Relaxed structures from a DFT study of Au on Hf's site in HfZrO4 (Pc)

They can include metastable forms and reference structures, such as a clean host or a free molecule. Learned potentials proposed many of the starting structures, and made any amorphous part.

A periodic cell (AuHf23O96Zr24, charge -5), relaxed in HSE06:
144
Lattice="-5.2731 -10.1022 5.0861 -5.25 5.0511 -10.1482 5.2808 -5.0511 -10.1641" pbc="T T T"
Zr -0.146 -1.145 -17.814
O -1.378 0.206 -16.482
O -1.339 -4.719 -16.422
O -0.672 -2.141 -15.882
Au -4.141 -8.254 -15.258
Hf -2.392 -6.217 -15.151
Hf 0.21 -3.87 -15.232
Hf -2.41 -1.176 -15.224
O -3.803 -0.147 -13.985
O -1.17 0.19 -13.971
O -3.84 -5.224 -13.914
O -1.21 -4.826 -13.911
O -4.52 -2.842 -13.456
O 0.701 -2.873 -13.403
O -1.952 -2.157 -13.369
O -1.964 -7.172 -13.225
Zr -2.863 -8.955 -12.722
O -4.668 -8.05 -12.732
Zr -0.169 -6.247 -12.679
Zr 2.509 -3.869 -12.667
Zr -0.147 -1.179 -12.712
Zr -2.793 1.197 -12.655
Zr -5.432 -6.236 -12.573
Zr -2.825 -3.872 -12.628
O 3.732 -5.039 -11.546
O -4.014 -10.335 -11.368
O -1.398 -9.908 -11.436
O -4.069 -5.222 -11.353
O 1.167 -5.216 -11.426
O -1.434 -4.853 -11.385
O -4.047 -0.201 -11.438
O -1.395 0.187 -11.426
O -5.965 -2.207 -11.136
O 1.898 -2.872 -10.862
O -0.724 -2.195 -10.882
O -0.666 -7.195 -10.785
O -3.401 -2.857 -10.783
O -3.32 2.112 -10.775
O -5.989 -7.177 -10.715
O -3.23 -7.988 -10.625
Hf -2.454 -11.271 -10.175
Hf -5.054 -8.903 -10.199
Hf 0.195 -8.93 -10.169
Hf 0.163 -3.883 -10.164
Hf -2.456 -1.172 -10.158
Hf -2.467 -6.214 -10.111
Hf 2.85 -6.22 -10.142
Hf -5.071 1.14 -10.092
Hf -5.246 -3.741 -9.993
O -6.891 -2.661 -8.999
O -3.835 -10.302 -8.876
O -1.199 -9.921 -8.896
O 1.386 -5.269 -8.911
O -1.2 -4.861 -8.871
O -3.796 -0.193 -8.92
O -1.173 0.154 -8.912
O -3.819 -5.199 -8.844
O -6.423 -5.039 -8.837
O 3.934 -4.956 -8.841
O -6.479 0.022 -8.847
O -1.934 -12.3 -8.405
O 3.36 -7.342 -8.362
O 0.714 -2.886 -8.356
O 0.694 -7.956 -8.328
O -4.587 -7.947 -8.298
O -7.227 -7.254 -8.27
O -1.936 -7.183 -8.256
O -1.923 -2.186 -8.348
O -4.616 2.089 -8.272
O -4.555 -2.88 -8.154
Zr 2.527 -3.909 -7.68
Zr -0.174 -11.309 -7.592
Zr 2.474 -8.977 -7.604
Zr -2.795 -8.92 -7.64
Zr -5.392 -6.258 -7.57
Zr -0.129 -6.24 -7.623
Zr -2.763 -3.87 -7.587
Zr -8.039 -3.805 -7.556
Zr -0.139 -1.189 -7.642
Zr -2.818 1.158 -7.631
Zr -5.628 -1.297 -7.437
O -7.549 -1.886 -6.931
O -9.061 -5.466 -6.506
O 1.255 -5.228 -6.364
O -4.056 -0.237 -6.353
O -1.411 0.18 -6.367
O -4.043 -10.292 -6.348
O 1.165 -10.224 -6.325
O -1.438 -9.827 -6.332
O -3.992 -5.257 -6.315
O -1.363 -4.851 -6.344
O -6.562 -4.711 -6.301
O -0.841 -12.24 -5.958
O -3.365 -7.898 -5.82
O 1.92 -7.885 -5.808
O -6.001 -7.214 -5.778
O -0.686 -7.203 -5.783
O 1.93 -2.859 -5.807
O -0.701 -2.18 -5.826
O -3.341 2.158 -5.789
O -3.284 -2.907 -5.724
O -5.773 -2.043 -5.34
Hf -2.407 -11.302 -5.086
Hf -5.089 -8.923 -5.092
Hf 0.168 -8.913 -5.071
Hf -7.749 -6.167 -5.07
Hf -2.442 -6.22 -5.105
Hf 0.21 -3.845 -5.093
Hf -2.452 -1.165 -5.076
Hf -5.039 -3.89 -4.999
O -3.841 -10.273 -3.832
O -1.199 -9.919 -3.802
O -3.804 -5.227 -3.801
O -6.45 -4.914 -3.797
O -1.198 -4.849 -3.834
O -3.82 -0.177 -3.8
O -1.182 0.193 -3.847
O -9.079 -5.488 -3.662
O -1.932 -7.24 -3.353
O -4.558 -7.917 -3.329
O 0.693 -2.849 -3.277
O -1.931 -2.192 -3.298
O -1.942 -12.255 -3.245
O -7.167 -7.297 -3.238
O -4.575 -2.931 -3.116
Zr -2.791 -8.921 -2.574
Zr -0.146 -6.209 -2.618
Zr -5.434 -6.263 -2.522
Zr -2.772 -3.84 -2.515
Zr -0.143 -1.126 -2.477
O -4.068 -10.283 -1.303
O -4.055 -5.234 -1.279
O -1.408 -4.865 -1.259
O -1.478 -9.908 -1.221
O -3.434 -7.86 -0.885
O -6.003 -7.233 -0.723
O -3.334 -2.878 -0.689
O -0.689 -2.229 -0.703
Hf -2.442 -6.265 -0.074
Hf -5.085 -8.931 -0.023
Hf -2.489 -11.288 0.056
O -3.848 -10.204 1.195
O -3.806 -5.248 1.231
O -4.51 -7.867 1.742

A periodic cell (AuHf23O96Zr24, charge -4, net moment 1 μB), relaxed in HSE06:
144
Lattice="-5.2731 -10.1022 5.0861 -5.25 5.0511 -10.1482 5.2808 -5.0511 -10.1641" pbc="T T T"
Zr -0.132 -1.144 -17.828
O -1.185 0.302 -16.602
O -1.453 -4.916 -16.489
O -0.512 -2.438 -16.397
Hf -2.461 -6.222 -15.207
Hf 0.158 -3.851 -15.182
Au -2.088 -2.08 -14.762
O -3.83 -5.217 -13.961
O -1.17 -4.932 -13.923
O -3.975 -0.151 -13.92
O -1.138 0.299 -13.857
O -4.547 -7.912 -13.423
O -1.923 -7.246 -13.408
O -4.595 -2.905 -13.331
O 0.664 -2.879 -13.344
Zr -2.78 1.092 -12.758
Zr -2.77 -8.919 -12.673
Zr -5.415 -6.239 -12.666
Zr -0.137 -6.238 -12.673
Zr 2.48 -3.856 -12.7
Zr -2.793 -3.805 -12.581
Zr -0.223 -1.143 -12.641
O -2.121 -1.882 -12.35
O 3.87 -4.856 -11.471
O -3.954 -10.345 -11.425
O -1.37 -9.915 -11.42
O -4.022 -5.232 -11.412
O 1.237 -5.233 -11.426
O -1.373 -4.83 -11.37
O -4.025 -0.185 -11.391
O -1.345 0.31 -11.343
O -3.339 -7.916 -10.869
O -0.728 -7.251 -10.901
O 1.983 -2.891 -10.859
O -3.322 2.2 -10.939
O -5.931 -7.194 -10.808
O -5.947 -2.185 -10.832
O -3.335 -3 -10.588
O -0.512 -2.074 -10.551
Hf -2.436 -11.287 -10.156
Hf -5.103 -8.986 -10.16
Hf 0.201 -8.932 -10.184
Hf 2.824 -6.218 -10.211
Hf -2.391 -1.223 -10.212
Hf -5.037 1.188 -10.156
Hf -2.433 -6.228 -10.123
Hf -5.105 -3.885 -10.099
Hf 0.235 -3.877 -10.074
O 4.061 -4.872 -8.98
O -3.812 -10.276 -8.909
O -1.173 -9.93 -8.891
O -3.834 -5.269 -8.859
O 1.489 -5.241 -8.905
O -3.807 -0.212 -8.884
O -6.41 0.16 -8.896
O -1.206 0.194 -8.853
O -6.467 -4.876 -8.839
O -1.16 -4.901 -8.846
O 0.709 -7.889 -8.491
O 3.376 -7.263 -8.503
O -4.432 2.232 -8.479
O -1.936 -12.266 -8.313
O -4.536 -7.914 -8.308
O -1.919 -7.254 -8.34
O -7.197 -7.216 -8.294
O 0.754 -2.877 -8.288
O -7.206 -2.181 -8.336
O -1.948 -2.176 -8.268
O -4.622 -2.922 -8.233
Zr -0.14 -11.275 -7.607
Zr -2.796 -8.929 -7.616
Zr 2.484 -8.856 -7.624
Zr -5.429 -6.272 -7.584
Zr -8.048 -3.864 -7.59
Zr -2.794 -3.877 -7.605
Zr -5.42 -1.179 -7.594
Zr -0.159 -1.211 -7.633
Zr -2.795 1.16 -7.613
Zr -0.101 -6.286 -7.534
Zr 2.517 -3.936 -7.529
O 1.082 -5.066 -6.453
O -4.018 -10.294 -6.347
O 1.213 -10.341 -6.327
O -1.398 -9.908 -6.325
O -9.321 -5.229 -6.336
O -4.075 -5.231 -6.32
O -6.708 -4.873 -6.308
O -1.487 -4.893 -6.325
O -4.064 -0.176 -6.335
O -1.4 0.188 -6.337
O 1.642 -7.869 -6.107
O -0.708 -12.282 -5.789
O -3.37 -7.917 -5.795
O -8.612 -2.865 -5.787
O -3.356 -2.863 -5.766
O -5.999 -2.199 -5.777
O -0.712 -2.182 -5.793
O -5.95 -7.196 -5.714
O -0.784 -7.243 -5.744
O 1.961 -2.862 -5.748
O -3.279 2.136 -5.705
Hf 0.177 -13.969 -5.089
Hf -2.451 -11.291 -5.05
Hf -5.088 -8.941 -5.057
Hf 0.205 -8.924 -5.067
Hf -7.733 -6.264 -5.056
Hf -2.495 -6.227 -5.067
Hf -5.113 -3.875 -5.075
Hf 0.184 -3.898 -5.07
Hf -2.448 -1.172 -5.084
O -3.831 -10.271 -3.809
O -1.218 -9.927 -3.79
O -9.084 -5.191 -3.82
O -3.874 -5.238 -3.798
O -6.472 -4.866 -3.789
O -1.278 -4.837 -3.822
O -3.818 -0.182 -3.8
O -1.191 0.186 -3.83
O -4.577 -2.873 -3.272
O 0.727 -2.818 -3.301
O -1.94 -2.165 -3.278
O -1.926 -12.286 -3.232
O -4.558 -7.929 -3.229
O -7.181 -7.226 -3.224
O -1.953 -7.212 -3.239
Zr -0.145 -6.185 -2.572
Zr -2.795 -3.867 -2.557
Zr -0.147 -1.186 -2.557
Zr -2.781 -8.919 -2.521
Zr -5.422 -6.234 -2.533
O -4.05 -10.29 -1.264
O -4.022 -5.251 -1.264
O -1.409 -4.862 -1.28
O -1.419 -9.913 -1.239
O -3.37 -2.85 -0.79
O -0.716 -2.2 -0.786
O -3.335 -7.917 -0.697
O -5.955 -7.229 -0.697
Hf -2.447 -11.298 0.038
Hf -5.086 -8.933 -0.003
Hf -2.428 -6.22 0.003
O -3.832 -10.252 1.266
O -3.817 -5.212 1.268
O -4.585 -7.918 1.825

A periodic cell (AuHf23O96Zr24, charge -3), relaxed in HSE06:
144
Lattice="-5.2731 -10.1022 5.0861 -5.25 5.0511 -10.1482 5.2808 -5.0511 -10.1641" pbc="T T T"
Zr -0.146 -1.163 -17.769
O -1.193 0.336 -16.604
O -1.436 -4.871 -16.514
O -0.513 -2.314 -16.197
Hf -2.452 -6.211 -15.232
Hf 0.189 -3.87 -15.249
Au -2.563 -2.148 -14.823
O -3.846 -5.243 -13.958
O -1.189 -4.871 -13.95
O -3.989 -0.137 -13.894
O -1.115 0.255 -13.862
O 0.676 -2.843 -13.455
O -4.55 -7.919 -13.411
O -1.925 -7.225 -13.433
O -4.683 -2.969 -13.239
O -1.962 -2.089 -12.864
Zr -2.77 1.095 -12.757
Zr -2.773 -8.912 -12.674
Zr -5.429 -6.252 -12.657
Zr -0.15 -6.227 -12.692
Zr 2.467 -3.857 -12.707
Zr -0.137 -1.134 -12.658
Zr -2.823 -3.905 -12.595
O 3.854 -4.853 -11.463
O -3.949 -10.335 -11.411
O -1.375 -9.927 -11.429
O -4.029 -5.258 -11.389
O 1.22 -5.226 -11.426
O -1.399 -4.875 -11.379
O -4.001 -0.214 -11.385
O -1.376 0.23 -11.36
O -3.333 -7.923 -10.863
O -0.73 -7.27 -10.928
O 1.943 -2.862 -10.901
O -3.32 2.189 -10.919
O -5.937 -7.192 -10.806
O -5.953 -2.176 -10.808
O -3.322 -2.933 -10.722
O -0.618 -2.138 -10.711
Hf -2.435 -11.288 -10.156
Hf -5.107 -8.985 -10.157
Hf 0.192 -8.941 -10.211
Hf 2.825 -6.221 -10.193
Hf -2.413 -1.198 -10.158
Hf -5.033 1.193 -10.157
Hf -2.421 -6.253 -10.103
Hf -5.083 -3.876 -10.118
Hf 0.21 -3.882 -10.089
O 4.068 -4.889 -8.965
O -3.803 -10.276 -8.886
O -1.173 -9.935 -8.895
O -3.81 -5.244 -8.862
O 1.495 -5.242 -8.898
O -6.452 -4.865 -8.85
O -3.805 -0.202 -8.874
O -6.421 0.16 -8.908
O -1.194 0.18 -8.859
O -1.144 -4.911 -8.845
O 0.712 -7.902 -8.537
O 3.392 -7.277 -8.473
O -4.468 2.207 -8.427
O -1.927 -12.271 -8.318
O -4.523 -7.902 -8.315
O -1.892 -7.257 -8.315
O -7.189 -7.223 -8.304
O -4.586 -2.899 -8.281
O 0.748 -2.848 -8.347
O -7.206 -2.172 -8.327
O -1.933 -2.184 -8.299
Zr 2.474 -8.898 -7.696
Zr -0.146 -11.279 -7.602
Zr -2.788 -8.917 -7.608
Zr -5.425 -6.261 -7.595
Zr -8.051 -3.856 -7.59
Zr -2.769 -3.888 -7.594
Zr -5.417 -1.185 -7.616
Zr -0.142 -1.204 -7.613
Zr -2.778 1.177 -7.612
Zr -0.058 -6.318 -7.506
Zr 2.511 -3.929 -7.529
O 1.079 -5.04 -6.444
O -4.022 -10.281 -6.321
O 1.226 -10.286 -6.326
O -1.395 -9.904 -6.323
O 1.577 -7.762 -6.261
O -9.321 -5.225 -6.326
O -4.078 -5.226 -6.325
O -6.705 -4.865 -6.314
O -1.48 -4.908 -6.32
O -4.052 -0.188 -6.344
O -1.397 0.182 -6.338
O -0.711 -12.28 -5.783
O -3.369 -7.913 -5.789
O -3.356 -2.862 -5.775
O -8.62 -2.847 -5.791
O 1.942 -2.836 -5.763
O -5.996 -2.18 -5.792
O -0.723 -2.191 -5.805
O -3.256 2.129 -5.75
O -5.964 -7.214 -5.746
O -0.779 -7.242 -5.691
Hf 0.171 -13.977 -5.071
Hf -5.094 -8.929 -5.054
Hf -7.737 -6.247 -5.062
Hf -2.504 -6.219 -5.057
Hf -5.113 -3.867 -5.076
Hf 0.174 -3.888 -5.055
Hf -2.447 -1.174 -5.081
Hf -2.455 -11.294 -5.046
Hf 0.178 -8.926 -5.045
O -3.831 -10.269 -3.801
O -1.224 -9.928 -3.803
O -9.085 -5.199 -3.806
O -3.886 -5.227 -3.805
O -6.477 -4.86 -3.797
O -1.285 -4.836 -3.817
O -3.828 -0.185 -3.802
O -1.197 0.188 -3.827
O -7.18 -7.228 -3.25
O -4.577 -2.864 -3.276
O 0.732 -2.807 -3.292
O -1.934 -2.165 -3.282
O -1.928 -12.287 -3.241
O -4.569 -7.929 -3.241
O -1.983 -7.193 -3.214
Zr -0.163 -6.197 -2.551
Zr -2.794 -3.863 -2.558
Zr -2.785 -8.916 -2.518
Zr -5.425 -6.231 -2.541
Zr -0.151 -1.179 -2.55
O -4.05 -10.282 -1.256
O -4.017 -5.255 -1.278
O -1.398 -4.86 -1.28
O -1.418 -9.909 -1.245
O -3.357 -2.857 -0.787
O -0.71 -2.197 -0.774
O -3.34 -7.921 -0.695
O -5.956 -7.229 -0.706
Hf -2.448 -11.288 0.038
Hf -5.091 -8.926 0.004
Hf -2.432 -6.229 -0.011
O -3.83 -10.248 1.274
O -3.83 -5.238 1.254
O -4.586 -7.915 1.828

A periodic cell (AuHf23O96Zr24, charge -1), relaxed in HSE06:
144
Lattice="-5.2731 -10.1022 5.0861 -5.25 5.0511 -10.1482 5.2808 -5.0511 -10.1641" pbc="T T T"
Zr -0.138 -1.178 -17.765
O -1.398 -4.856 -16.512
O -1.365 0.199 -16.485
O -0.705 -2.195 -15.957
Hf -2.429 -6.226 -15.254
Hf 0.191 -3.885 -15.244
Hf -2.431 -1.179 -15.234
O -3.837 -5.226 -13.992
O -1.187 -4.885 -13.988
O -3.813 -0.178 -13.965
O -1.173 0.171 -13.958
O -4.553 -7.91 -13.399
O -1.911 -7.232 -13.438
O -4.593 -2.876 -13.412
O 0.704 -2.873 -13.426
O -1.921 -2.18 -13.415
Zr -2.772 -8.913 -12.684
Zr -0.133 -6.259 -12.705
Zr -5.417 -6.216 -12.678
Zr -2.773 -3.873 -12.703
Zr 2.481 -3.869 -12.691
Zr -0.134 -1.175 -12.679
Zr -2.779 1.173 -12.685
O -1.387 -4.873 -11.465
O -4.024 -10.294 -11.404
O -1.391 -9.926 -11.421
O -4.012 -5.239 -11.439
O 1.227 -5.232 -11.423
O 3.84 -4.858 -11.408
O -3.996 -0.182 -11.397
O -1.397 0.186 -11.403
O -3.332 -7.922 -10.872
O -0.701 -7.258 -10.907
O -5.967 -7.235 -10.866
O -3.303 -2.87 -10.898
O 1.922 -2.829 -10.894
O -0.695 -2.178 -10.871
O -3.349 2.202 -10.884
O -5.791 -2.064 -10.582
Hf 0.21 -8.936 -10.166
Hf -2.433 -6.219 -10.181
Hf 2.813 -6.243 -10.156
Hf 0.195 -3.867 -10.165
Hf -2.442 -11.274 -10.147
Hf -5.069 -8.923 -10.139
Hf -5.031 -3.877 -10.096
Hf -2.438 -1.183 -10.13
Hf -5.079 1.184 -10.145
O -1.184 -4.9 -8.969
O -3.813 -10.27 -8.872
O -1.192 -9.914 -8.888
O -3.799 -5.232 -8.924
O 1.44 -5.218 -8.895
O -6.457 -4.865 -8.857
O 4.067 -4.858 -8.883
O -3.828 -0.163 -8.883
O -6.483 0.204 -8.896
O -1.202 0.184 -8.871
O 0.71 -7.92 -8.353
O -1.909 -7.215 -8.355
O 0.722 -2.874 -8.351
O -1.936 -12.279 -8.342
O -4.55 -7.913 -8.336
O -7.21 -7.244 -8.344
O 3.332 -7.218 -8.335
O -4.517 -2.86 -8.316
O -7.225 -2.155 -8.294
O -1.912 -2.178 -8.325
O -4.556 2.19 -8.328
Zr 2.469 -8.934 -7.652
Zr -5.431 -1.189 -7.654
Zr -0.157 -11.286 -7.618
Zr -2.769 -8.877 -7.608
Zr -5.423 -6.227 -7.585
Zr -0.165 -6.171 -7.625
Zr -8.073 -3.858 -7.602
Zr -2.768 -3.901 -7.557
Zr 2.498 -3.867 -7.618
Zr -0.152 -1.197 -7.6
Zr -2.79 1.176 -7.595
O -4.198 -5.06 -6.482
O -1.167 -4.636 -6.498
O 1.227 -10.288 -6.37
O -4.039 -10.23 -6.328
O -1.402 -9.903 -6.334
O 1.304 -5.274 -6.348
O -9.344 -5.227 -6.308
O -6.756 -4.879 -6.32
O -4.051 -0.191 -6.343
O -1.414 0.195 -6.325
O -0.723 -12.264 -5.774
O -3.354 -7.88 -5.765
O 1.887 -7.916 -5.792
O -5.986 -7.233 -5.77
O -0.762 -7.218 -5.772
O -8.624 -2.857 -5.768
O 1.925 -2.861 -5.809
O -5.981 -2.187 -5.811
O -3.348 2.188 -5.781
O -3.314 -2.867 -5.747
O -0.662 -2.117 -5.726
Hf 0.165 -13.96 -5.072
Hf -2.469 -11.247 -5.059
Hf 0.184 -8.941 -5.082
Hf -7.744 -6.224 -5.057
Hf -5.106 -3.879 -5.103
Hf 0.203 -3.89 -5.113
Hf -2.442 -1.19 -5.059
Hf -5.089 -8.913 -5.031
Au -2.361 -6.399 -4.886
O -3.834 -5.343 -3.906
O -1.239 -5.011 -3.88
O -3.862 -10.301 -3.797
O -1.237 -9.857 -3.785
O -9.103 -5.217 -3.784
O -6.464 -4.875 -3.803
O -3.844 -0.196 -3.802
O -1.226 0.161 -3.773
O -1.932 -12.256 -3.258
O -4.561 -2.937 -3.254
O -4.561 -7.954 -3.198
O -7.2 -7.237 -3.249
O 0.658 -2.921 -3.232
O -1.936 -2.218 -3.244
Zr -2.793 -3.93 -2.586
Zr -5.433 -6.247 -2.543
Zr -0.162 -1.208 -2.513
Zr -2.821 -8.925 -2.417
O -1.968 -7.143 -2.446
Zr -0.126 -6.256 -2.442
O -4.029 -5.25 -1.308
O -1.351 -4.773 -1.282
O -4.039 -10.289 -1.238
O -1.383 -9.9 -1.217
O -5.977 -7.241 -0.696
O -3.348 -2.872 -0.734
O -0.709 -2.151 -0.671
O -3.362 -8.015 -0.495
Hf -2.412 -6.271 -0.078
Hf -2.454 -11.276 0.028
Hf -5.129 -8.944 0.055
O -3.838 -5.257 1.224
O -3.861 -10.32 1.299
O -4.638 -7.967 1.898

A periodic cell (AuHf23O96Zr24, charge +1), relaxed in HSE06:
144
Lattice="-5.2731 -10.1022 5.0861 -5.25 5.0511 -10.1482 5.2808 -5.0511 -10.1641" pbc="T T T"
Zr -0.122 -1.195 -17.761
O -1.371 -4.838 -16.489
O -1.39 0.185 -16.545
O -0.697 -2.181 -15.967
Hf -2.405 -6.151 -15.197
Hf 0.204 -3.861 -15.229
Hf -2.441 -1.166 -15.241
Au -4.808 -8.863 -15.008
O -1.188 -4.864 -13.959
O -3.815 -0.186 -13.963
O -1.182 0.182 -13.997
O -3.824 -5.233 -13.933
O -1.927 -7.22 -13.42
O -4.555 -2.873 -13.423
O 0.711 -2.853 -13.448
O -1.924 -2.175 -13.437
O -4.582 -7.924 -13.286
Zr -0.143 -6.236 -12.675
Zr 2.478 -3.882 -12.691
Zr -2.78 -3.841 -12.662
Zr -0.146 -1.177 -12.706
Zr -2.79 1.189 -12.708
Zr -2.671 -8.888 -12.598
Zr -5.438 -6.159 -12.63
O 3.643 -5.08 -11.581
O -4.006 -10.285 -11.432
O -1.382 -9.941 -11.376
O -4.054 -5.212 -11.38
O 1.127 -5.22 -11.397
O -1.442 -4.873 -11.402
O -4.033 -0.163 -11.414
O -1.402 0.196 -11.433
O -3.349 -7.891 -10.88
O -0.747 -7.286 -10.907
O 1.934 -2.871 -10.879
O -3.358 -2.834 -10.881
O -5.978 -2.188 -10.856
O -0.717 -2.192 -10.905
O -3.362 2.247 -10.918
O -5.979 -7.233 -10.843
Hf -5.068 -8.924 -10.155
Hf 2.792 -6.239 -10.18
Hf -2.442 -1.163 -10.159
Hf -5.084 1.176 -10.154
Hf -2.433 -11.307 -10.12
Hf 0.193 -8.93 -10.137
Hf -2.443 -6.218 -10.124
Hf -5.081 -3.854 -10.117
Hf 0.17 -3.859 -10.141
O 4.222 -4.843 -9.025
O -3.81 -10.274 -8.892
O -1.166 -9.939 -8.855
O -3.813 -5.22 -8.859
O 1.497 -5.196 -8.88
O -6.458 -4.865 -8.861
O -1.167 -4.892 -8.875
O -3.818 -0.171 -8.882
O -6.453 0.191 -8.871
O -1.189 0.18 -8.899
O 0.744 -7.897 -8.369
O 0.718 -2.853 -8.354
O -1.918 -2.193 -8.374
O -4.526 2.215 -8.373
O -1.893 -12.298 -8.327
O -4.535 -7.927 -8.344
O -1.906 -7.257 -8.349
O -7.176 -7.233 -8.329
O 3.364 -7.183 -8.336
O -4.555 -2.86 -8.332
O -7.197 -2.18 -8.317
Zr -0.109 -11.318 -7.604
Zr -2.76 -8.943 -7.593
Zr 2.496 -8.894 -7.614
Zr -5.402 -6.246 -7.607
Zr -0.142 -6.24 -7.596
Zr -8.053 -3.88 -7.612
Zr -2.78 -3.856 -7.585
Zr 2.477 -3.832 -7.601
Zr -5.417 -1.18 -7.6
Zr -0.158 -1.183 -7.614
Zr -2.779 1.172 -7.608
O -1.412 0.175 -6.361
O -4.036 -10.305 -6.344
O 1.258 -10.296 -6.329
O -1.386 -10.038 -6.31
O -4.064 -5.237 -6.318
O 1.213 -5.227 -6.333
O -9.488 -5.068 -6.332
O -6.722 -4.901 -6.32
O -1.425 -4.891 -6.33
O -4.043 -0.177 -6.339
O -3.335 -7.934 -5.8
O 1.913 -7.908 -5.809
O -5.96 -7.258 -5.785
O -0.728 -7.288 -5.823
O -3.376 -2.851 -5.812
O 1.91 -2.859 -5.803
O -6.022 -2.198 -5.801
O -0.737 -2.213 -5.843
O -3.348 2.192 -5.805
O -0.612 -12.432 -5.737
O -8.567 -2.879 -5.687
Hf -5.067 -8.959 -5.082
Hf 0.186 -8.937 -5.065
Hf -7.651 -6.286 -5.05
Hf -2.457 -6.242 -5.065
Hf -5.093 -3.868 -5.056
Hf 0.163 -3.869 -5.061
Hf -2.457 -1.175 -5.083
Hf -2.446 -11.335 -5.032
O -1.194 0.17 -3.855
O -3.823 -10.295 -3.815
O -1.203 -9.908 -3.789
O -9.035 -5.156 -3.822
O -3.817 -5.233 -3.795
O -6.425 -4.882 -3.769
O -1.191 -4.899 -3.808
O -3.839 -0.187 -3.805
O -4.562 -7.934 -3.275
O -7.193 -7.221 -3.26
O -1.929 -7.239 -3.264
O -4.57 -2.869 -3.271
O 0.697 -2.871 -3.284
O -1.928 -2.229 -3.338
O -1.925 -12.26 -3.229
Zr -2.797 -8.915 -2.531
Zr -5.388 -6.253 -2.509
Zr -0.157 -6.239 -2.526
Zr -2.786 -3.873 -2.533
Zr -0.229 -1.183 -2.519
O -1.426 -4.883 -1.258
O -4.054 -10.292 -1.248
O -1.43 -9.913 -1.241
O -4.049 -5.24 -1.239
O -3.357 -7.905 -0.734
O -5.99 -7.266 -0.721
O -3.383 -2.853 -0.748
O -0.751 -2.243 -0.743
Hf -2.467 -11.288 0.026
Hf -5.09 -8.937 0.008
Hf -2.466 -6.232 0.013
O -3.829 -10.298 1.307
O -3.828 -5.221 1.292
O -4.534 -7.912 1.787
